DFT (LDA) run on tetragonal Ag3GaTe4 [I-42m, tetragonal], neutral boron at an interstitial site (B_i), 32-site supercell finished: electronic DOS in a window of about ±0.4 eV centered on the Fermi energy = 0.478 states/eV per atom